DFT results

Q: What does WC give for the (001) surface of AgTcO<sub>4</sub> (space group I4<sub>1</sub>/a, #88) (11.1 Å thick layer)?
A: The calculated direct band gap is 1.227 eV.

Task: estimate the GGA-PBE result for the (11-20) surface of CuPt-ordered InGaSb<sub>2</sub> (space group R3m, #160) (4.5 Å thick layer).
Answer: calculated direct band gap 1.298 eV
When bulk Ga0.5In0.5Sb (alloy, F-43m) is measured, the band gap is 0.43 eV.